Calculated properties

At the DD-r2SCAN level, a magnesium atom occupying a silicon lattice site adjacent to a gallium atom occupying a silicon lattice site in α-quartz SiO2 (No. 154) (ground-state configuration in each charge state) (remark: the pair may not be bound; the supercell may bias an open shell's anisotropy; not checked against measurements) shows a formation energy shift per percent of tensile biaxial (001) strain, q = -2, at EF = EV of -126 meV/%, a strain derivative of the defect formation energy for uniaxial stress along [100] (tensile strain positive), charge state -2, EF at the VBM, minimum over defect orientations of -82 meV/% and a strain coefficient of the formation energy (tension positive) for uniaxial loading along [100] with free lateral relaxation, most positive over orientations, charge -2, Fermi level at EV of -21 meV/%.

At the HSEsol level, a magnesium atom occupying an aluminum lattice site adjacent to a magnesium atom occupying an aluminum lattice site in θ-Al2O3 (No. 12) (ground-state configuration in each charge state) (remark: the supercell may bias an open shell's anisotropy; not checked against measurements) shows a formation energy shift per percent of tensile biaxial (001) strain, q = +1, at EF = EV of -362 meV/% and a dE_f/dε (uniaxial stress ∥ [100], tensile ε > 0, q = +1, EF = E_VBM) of -145 meV/%.

According to DD-r2SCAN, a lithium interstitial adjacent to a lanthanum atom occupying a hafnium lattice site in monoclinic HfO2 (No. 14) (ground-state configuration in each charge state) (remark: the supercell may bias an open shell's anisotropy; not checked against measurements) has a formation energy shift per percent of tensile biaxial (001) strain, q = +2, at EF = EV of -264 meV/% and a dE_f/dε (uniaxial stress ∥ [100], tensile ε > 0, q = +2, EF = E_VBM) of -7 meV/%.

According to DD-r2SCAN, P on Si's site next to Si on Hf's site in HfSiO4 (I41/amd) (in its lowest form at each charge) (remark: the supercell may bias an open shell's anisotropy; not checked against measurements) has a biaxial strain coefficient of the formation energy, (001) plane, tensile strain positive, charge state q = 0 of 42 meV/%, a dE_f/dε for uniaxial stress ∥ [100] (ε > 0 in tension, q = 0, min. over orientations) of -30 meV/% and a rate of change of the formation energy with uniaxial-stress tensile strain along [100], q = 0, highest value over orientations of 70 meV/%.

At the hybrid DFT (HSE06) level, a silicon atom occupying an aluminum lattice site adjacent to a magnesium atom occupying an aluminum lattice site in rhombohedral perovskite LaAlO3 (ground-state configuration in each charge state) (remark: rough, as the host's stress is far from linear; the supercell may bias an open shell's anisotropy; not checked against measurements) shows a formation energy shift per percent of tensile biaxial (001) strain, q = +1, at EF = EV of -105 meV/%, a strain derivative of the defect formation energy for uniaxial stress along [100] (tensile strain positive), charge state +1, EF at the VBM, minimum over defect orientations of -33 meV/% and a strain coefficient of the formation energy (tension positive) for uniaxial loading along [100] with free lateral relaxation, most positive over orientations, charge +1, Fermi level at EV of -13 meV/%.